Calculated properties

[PET-MAD-S 1.6 (machine-learned potential)] FrLiCuPo₂ [I-4m2] (remark: doubtful: it relaxed to a cell whose proportions differ from the given one's by over 8%): volume = 32.8 Å³/atom
[rMS-RPBEl] Ga2BiAs [P-4m2]: volume = 27.8 Å³/atom
[r²SCAN] YSc2In3Se6 [C2/m]: volume = 26.5 Å³/atom
[PET-OMAD-S (machine-learned potential)] Sc3Sb2 [R-3m]: volume = 24.7 Å³/atom
[r²SCAN] AlBAsSb [Pmm2], under uniaxial strain of +1.5% in the [001] direction: volume = 20.9 Å³/atom
[HSE06] Ru3RhSn8 [P422]: volume = 19.3 Å³/atom
[PBEsol] Lu₆TeS₁₂ [R-3]: volume = 22.0 Å³/atom
[r²SCAN] Ni₄Mg₃In₅ [P-43m]: volume = 19.1 Å³/atom